Calculated properties

formula & symmetry & system & method & electron band mass [m_e] \\
\hline
C₂₀Cl₁₄N₄ & P-1 & under 3 GPa pressure & HSE06+D3 & 1.82 \\
Ge2SeTe & - & sheet & rMS-RPBEl & 0.10 \\